Computed values

compound & space group & case & functional & remark & result \\
\hline
SnSi9 & Imm2 & - & MS-B86bl & doubtful: it includes the strain energy of another functional's geometry & formation energy per atom 0.06 eV atom⁻¹ \\
CdHgZn2Se4 & P-42m & - & MS2 & doubtful: it includes the strain energy of another functional's geometry & formation energy per atom -0.50 eV atom⁻¹ \\
KGaO2 & I-42d & - & SevenNet-0 (machine-learned potential) & - & B0 61 GPa \\
Pb5SnS4Se2 & P-3m1 & - & SevenNet-l3i5 (machine-learned potential) & - & C44 35.34 GPa; Poisson's ratio (Hill) 0.300; speed of sound (longitudinal, polycrystalline) 3.368 km/s; transverse elastic wave velocity in the polycrystal 1.800 km/s; Debye temperature (elastic) 197.8 K \\
Y6MoO12 & R-3 & uniaxial [11-20] strain of -1.5% & r²SCAN & - & ε(0) 26.4 \\
Ca3La2 & R-3m & - & PET-OMat-S (machine-learned potential) & - & B0 20 GPa \\
Co2CuIn & P4/mmm & - & vdW-DF2 & - & V/N 14.8 Å^3/atom \\
PbF3 & Fm-3m & in the SnF3 lattice & r²SCAN & - & average distance from each atom to its closest neighbor 2.079 Å; mean distance d_avg of the 6 nearest atoms from the Pb site 2.176 Å \\